{"compound": "HgCdSeS", "space_group": "No. 9", "method": "PBEsol", "incompressibility [GPa]": 56}
{"compound": "SnHgAgCuS4", "space_group": "No. 82", "method": "BEEF-vdW", "average volume per atom [Å3/atom]": 24.3}